Computed values

optB88-vdW predicts that alpha-Bi₂O₃ in P2₁/c (+1.6% biaxial (001) strain at constant perpendicular cell length) has a calculated minimum direct band gap of 2.594 eV. When unstrained Bi2O3 (β, tetragonal, P-421c) is measured, the band gap is 2.58 eV.